DFT results

crystal; space group; functional; remark; highest optical phonon frequency at Γ [cm^-1]
rhombohedral Al₃BP₄; R3m, rhombohedral; PET-MAD-S 1.6 (machine-learned potential); without LO-TO splitting; 705